Simulation summary

compound; space group; method; formation enthalpy [eV/atom]
monoclinic Sr₂GaTaO₆; C2/m, monoclinic; GGA-PBEsol; -2.89
tetragonal TaRu₂Sb; P4/mmm, tetragonal; r²SCAN; -0.09
rhombohedral Cd₃InAlS₆; R3m, rhombohedral; PET-OMat-S+D3(BJ) (machine-learned potential); -0.67
AlInGa4P2Sb4; Cm; PET-OMat-S (machine-learned potential); -0.14
Ta2SiP; P4mm; HSE; -0.54
rhombohedral BaMgTe₂; R3m, rhombohedral; r²SCAN; -1.45
rhombohedral Ga₂AlBAs₄; R3m, rhombohedral; r2SCAN+SOC; -0.26
UNI; P4/nmm; rVV10; -1.61